compound & symmetry & case & experimental value & functional & calculated band gap [eV] \\
\hline
Al$_{4}$LaO$_{12}$Y$_{3}$ & Im$\bar{3}$m, No. 229 & - & - & HSE06@PBE & 4.8 \\
beta-N$_{4}$Si$_{3}$ (0001) surface & - & 4.4 Å thick film & bulk N4Si3 (amorphous): band gap 5.0 eV (approximate value) & DFT-PBE & 1.2 \\
CuNiSe2 & P3m1 & - & - & DFT-PBE & 0.0 \\
La$_{2}$MgO$_{6}$Ti (010) surface & P2$_{1}$/c, No. 14 & 8.5 Å thick film & - & DFT-PBE & 3.0 \\
MoSSe$_{4}$Te$_{3}$Ti$_{2}$W & Pm, No. 6 & - & - & SCAN & 0.0 \\
Ge$_{4}$Mg$_{3}$O$_{12}$Zn & C2, No. 5 & - & - & HSE06@PBE & 4.1 \\
zinc-blende SiGe & F-43m & (110) surface, 7.9 Å film, hydrogen-capped & Si0.5Ge0.5 (alloy, amorphous): optical gap 1.43 eV (film, hydrogenated a-Si,Ge:H, about 50 at.% Ge, magnetron sputtered, Tauc plot) & DFT-HSE06 & 1.9 \\
Hg$_{2}$O$_{4}$Si & Fddd, No. 70 & - & - & DFT (LDA) & 1.2 \\